DFT results

| compound | space group | system | method | atomic volume [Å^3/atom] |
|---|---|---|---|---|
| PdNiF4 | P21/c | - | r2SCAN meta-GGA | 11.3 |
| AcBaGe3 | I-42d | - | r2SCAN meta-GGA | 30.5 |
| Ge3N4 | Cmcm | - | r2SCAN meta-GGA | 9.3 |
| WTaAlO7 | P63mc | - | r²SCAN+rVV10 | 12.4 |
| LiAsF6 | R-3 | - | r2SCAN meta-GGA | 11.5 |
| GaBa2K2Ge2 | R-3m | - | r2SCAN meta-GGA | 37.6 |
| TiZr2InN5 | Cm | - | r2SCAN meta-GGA | 15.2 |
| Bi7CoSc | P3m1 | - | r²SCAN+rVV10 | 30.3 |
| Mn2VO5 | C2/c | - | HSE06 hybrid DFT | 12.2 |
| Pd4TiSc3Sb4 | P-43m | - | r2SCAN meta-GGA | 21.0 |
| TiY2S5 | Pnma | no spin | r²SCAN+rVV10 | 19.1 |
| IrWO5 | P-1 | - | r²SCAN+rVV10 | 11.3 |